DFT results

When CaGa2SiN4 (I-42m) (at 6 GPa) is calculated with r²SCAN (remark: doubtful: two programs disagree under PBEsol), the signed birefringence (nε − nω) is -0.067. We ran GGA-PBEsol on ordered AgBr0.2I0.8 (No. 139) (remark: doubtful: two programs disagree under PBEsol) and found that its signed birefringence (nε − nω) is 0.004. We ran GGA-PBEsol on BeZn3Te4 (P-4m2) (remark: doubtful: two programs disagree under PBEsol) and found that its signed birefringence (nε − nω) is 0.001. When LaO2SSc (No. 99) is calculated with GGA-PBEsol, the signed birefringence (nε − nω) is -0.041.